Calculated properties

| compound | space group | theory | calculated band gap E_g [eV] |
|---|---|---|---|
| InSbO4 | P2/c | HSE06 | 2.94 |
| SbAs3Te6 | P21/m | HSE06 with spin-orbit coupling | 0.54 |
| CuCdGaS3 | Cm | DD-r2SCANH with spin-orbit coupling | 1.52 |
| InAsSe | Pnma | HSE06 | 1.19 |